Simulation summary

We ran r²SCAN on Sc5Co2In4 [Pbam] and found that its formation energy is -0.49 eV/atom.
When P4/nmm NaMgAs(101) on Pnma CsPbBr3(010) is calculated with r²SCAN+rVV10 with HSE06 band edges, the valence offset (film less substrate) is 0.998 eV and the conduction offset (film less substrate) is 1.09 eV.
We ran r²SCAN+rVV10 on an YI₃(0001)/Ag₃AsS₄(010) junction and found that its work of separation is 0.210 J/m², its shortest distance across is 3.63 Å and its interface dipole is -0.216 eV.
When I4/mmm Gd2BiO2(001) on I4mm BaSrTi2O6(110) [perovskite (100)] is calculated with r²SCAN+rVV10 (remark: this method failed a lab check: work of separation), the work of separation is 3.08 J/m².
We ran r²SCAN on the (101̄1) surface plane of Y₂Ga₇ [No. 164] and found that its surface energy is 0.82 J/m2.
We ran r²SCAN+rVV10 on an IrGe(001)/zinc-blende BN(100) junction (remark: this method failed a lab check: work of separation) and found that its work of separation is 2.86 J/m².
When ferroelectric orthorhombic HfO₂(100)/Sr₂Ge(100) is calculated with r²SCAN+rVV10 with HSE06 band edges, the valence offset (film less substrate) is -5.16 eV and the conduction offset (film less substrate) is 0.102 eV.
When a CaMg₂Sb₂(0001)/BaO(100) junction is calculated with r²SCAN+rVV10, the work of separation is 1.01 J/m², the shortest distance across is 2.01 Å and the interface dipole is 2.38 eV.